Simulation summary

| compound | symmetry | system | theory | remark | result |
|---|---|---|---|---|---|
| gaseous YCl2(NHMe) | - | name: dichloro(methylamido)yttrium | binary-encounter-Bethe (BEB) theory on G0W0 levels//ωB97X-D3(BJ) | not checked against measurements | total electron-impact ionization cross section at 10 eV 0.0936 Å²; total electron-impact ionization cross section at 12 eV 0.667 Å²; total electron-impact ionization cross section at 15 eV 3.24 Å²; total electron-impact ionization cross section at 20 eV 7.35 Å²; total electron-impact ionization cross section at 30 eV 12.6 Å²; total electron-impact ionization cross section at 50 eV 16.6 Å² |
| sigma-5 (210)[001] symmetric tilt grain boundary in fcc Ag with O impurity | - | A = 0.75 nm² per solute | DFT (PBEsol) | the same calculation in r2SCAN missed its lab check | min E$_{seg}$ vs. interstitial solute in bulk Ag (E$_{seg}$ < 0: segregation favored) -0.76 eV |
| initially bare bixbyite-type Y$_{2}$O$_{3}$(111) after O → 2 Br exchange at 3.1 O sites per nm² | - | reaction O(surface) + Br2(g) → 2 Br(surface) + 1/2 O2(g), 1.94 nm² supercell | r2SCAN+rVV10 | not checked against measurements; a rebuilt layer, which a real surface needn't reach | coverage-averaged reaction energy, 0 → this coverage -1.82 eV |
| α-Al$_{2}$O$_{3}$ | - | indium-for-aluminum substitution, total spin moment of 1 μB in the -1 charge state and 0 μB in the -2 charge state | hybrid DFT (HSE06) | one charge is never the lowest (negative U) | mass-weighted structural difference ΔQ = (Σ m$_{i}$ ΔR_i²)^½ between charge states -1 and -2 2.53 amu^½ Å; maximum atomic displacement between charge states -1 and -2 0.20 Å |
| amorphous InGaO_x (In/Ga = 1/5) | - | Ga atom (bonded to 4 O; 2.47 Å from the defect) at interstitial H (charge +1; as a hydroxyl; nearest metals Ga at 2.4 Å, Ga at 2.5 Å, In at 2.5 Å, Ga at 2.7 Å and Ga at 3.3 Å) | LAK on r2SCAN geometries | such values missed their lab check; a learned potential made the glass | ⁷¹Ga NMR quadrupolar coupling parameter C_Q 12.1 MHz |
| a Si dangling bond (backed by two Si and one O) with added F near the interface of Hf0.5Zr0.5O2/SiO2 on Si(001) | - | 0.5 Å into the Si from interface 4, the lower (001) face of Si against SiO2 | HISS | one site in one model; the site was built around H, so may be tight; a lower structure may be missing; not checked against measurements | energy required to remove the F atom to a free neutral atom at fixed defect charge 0 6.35 eV; F detachment energy to a free atom (electron chemical potential at the Si valence band top, positive if bound) 5.99 eV; BE relative to gas-phase atomic F (E$_{F}$ = (E$_{C}$ + E$_{V}$)/2 of Si, positive = favorable binding) 6.35 eV; binding energy relative to an isolated F atom with the Fermi level at the Si conduction band minimum (positive = bound) 6.35 eV |
| gaseous SnMe2(OMe)2 | - | name: dimethoxodimethyltin | G0W0@ωB97X-D3(BJ)//ωB97X-D3(BJ) | not checked against measurements | electron binding energy of occupied level 8, numbered downward from the highest with degenerate levels taken together 14.8 eV; electron binding energy of occupied level 9, numbered downward from the highest with degenerate levels taken together 14.8 eV; electron binding energy of occupied level 10, numbered downward from the highest with degenerate levels taken together 14.9 eV; electron binding energy of occupied level 11, numbered downward from the highest with degenerate levels taken together 15.3 eV; electron binding energy of occupied level 12, numbered downward from the highest with degenerate levels taken together 15.4 eV; electron binding energy of occupied level 13, numbered downward from the highest with degenerate levels taken together 16.7 eV |
| rhombohedral perovskite LaAlO$_{3}$ | - | tungsten at an interstitial site | DFT (r2SCAN) | - | nearest-neighbour W–O distance, charge state +2 1.97 Å; nearest-neighbour W–O distance, charge state -1 2.13 Å |
| regular Ga-O bond in the near-interface region of Al$_{2}$O$_{3}$ on the (110) surface of In$_{0.5}$Ga$_{0.5}$As | - | 0.0 Å into the amorphous Al2O3 from interface 1, the upper (110) face of In0.5Ga0.5As against Al2O3, total charge 0, reaction: Ga-O + H2 → Ga-H + H-O | DFT (r2SCAN) | one path at one site in one model; only H's modes are counted; not checked against measurements | ΔE$_{ZPE}$‡ (forward, H) 0.000 eV; ZPE correction to the forward barrier (D) 0.000 eV; zero-point energy correction to the reverse barrier for hydrogen -0.128 eV; ZPE correction to the reverse activation energy (D) -0.091 eV; ZPE correction to the reaction energy (H) 0.128 eV; zero-point energy contribution to ΔE of reaction, with deuterium 0.091 eV |
| quartz (SiO$_{2}$) | P3$_{2}$21, trigonal | lithium–aluminum complex (Li$_{\mathrm{i}}$–Al$_{\mathrm{Si}}$), charge +1, spin 1/2, about C1 symmetry, nucleus: O with 2 Si at 1.59 to 1.64 Å, 2.58 Å from the atom with the most spin | r2SCAN on HSE06 geometries | HSE06, which gave the structure, may spread the hole too far; in a test radical the isotropic part was over 25% off the all-electron value | ¹⁷O Fermi contact term -4.55 MHz; A$_{dip}$(¹⁷O) (A∥ = A$_{iso}$ + 2A_dip) -9.72 MHz |
| P42/nmc tetragonal Hf$_{0.5}$Zr$_{0.5}$O$_{2}$:(Ga,F), Ga on 3.12% of cation sites, F on 1.56% of anion sites | - | zero external stress, random alloy modelled by one Zr$_{16}$Hf$_{15}$GaO$_{63}$F SQS | hybrid DFT (HSE06) | the same calculation in r2SCAN+rVV10 missed its lab check; the tetragonal cell is distorted, and is tetragonal only on average; functionals disagree widely | mean strain-clamped static permittivity, electronic plus ionic 28.2; minimum principal value of the static relative permittivity tensor at fixed strain 18.3; intermediate principal static dielectric constant at constant strain 30.7; ε$_{max}$^S (static, largest principal value) 35.6 |
| HfC | Fm-3m, cubic | under uniaxial tension along [111], all other stress components relaxed | DFT (PBEsol) | - | true tensile stress at 15% strain 56.5 GPa |